| Formula | Symmetry | System | Functional | Remark | top zone-centre optical mode [cm⁻¹] |
|---|---|---|---|---|---|
| tetragonal Cs2AuBr | P4/mmm | - | hybrid DFT (HSE06) | without LO-TO splitting | 71 |
| Ta2Co | I4/mcm | +2% biaxial strain in the (110) plane, other dimensions held | DFT (PBEsol) | without LO-TO splitting | 303 |
| orthorhombic Sc3AuGa2AlGe2 | Amm2 | - | DFT (PBEsol) | without LO-TO splitting | 325 |
| hexagonal YVN2 | P6_3/mmc | keeping the YNbN2 lattice | hybrid DFT (HSE06) | without LO-TO splitting | 649 |
| tetragonal LaNiO2 | P4/mmm | -1% biaxial strain parallel to (100) | DFT (PBEsol) | without LO-TO splitting | 577 |
| tetragonal RbLiTe | P4/nmm | - | DFT (PBEsol) | without LO-TO splitting | 318 |
| orthorhombic Sc4As3Se | Cmmm | - | DFT (PBEsol) | without LO-TO splitting | 271 |
| orthorhombic Cu2RhAl3 | Cmmm | - | DFT (PBEsol) | without LO-TO splitting | 340 |
| cubic Heusler MnNi2Ga | - | - | PET-OMat-S (machine-learned potential) | without LO-TO splitting | 249 |
| rhombohedral K3RbMgAs2 | R3m | - | SevenNet-0 (machine-learned potential) | without LO-TO splitting | 330 |
| monoclinic Zn4TaNbN6 | C2 | - | DFT (PBEsol) | without LO-TO splitting | 771 |
| tetragonal LiAgZnSiSe4 | I-4 | - | DFT (LDA) | without LO-TO splitting | 435 |